{"compound": "wurtzite GaN", "space_group": "P63mc", "system": "Mn on Ga's site next to S on N's site, charge +1, spin 2, about Cs symmetry, nucleus: Ga with 4 N at 1.93 to 1.96 Å, 2.95 Å from the atom with the most spin", "method": "r2SCAN on HSE06 geometries", "quadrupole coupling eQVzz/h of ⁶⁹Ga [MHz]": -7.12, "net spin on the atom (in its Voronoi cell) [electrons]": 0.007}
{"compound": "β-Ga2O3", "system": "vacancy on the gallium sublattice complexed with an indium atom occupying a gallium lattice site, charge -1, spin 1, on the Ga site with 4 O at a mean 1.84 Å and the Ga site with 6 O at a mean 2.00 Å, about Cs symmetry, nucleus: Ga with 6 O at 1.97 to 2.00 Å, part of the defect, 3.78 Å from the atom with the most spin", "method": "DD-PBE0 on HSE06 geometries", "quadrupole coupling eQVzz/h of ⁶⁹Ga [MHz]": 11.0, "net spin on the atom (in its Voronoi cell) [electrons]": -0.001}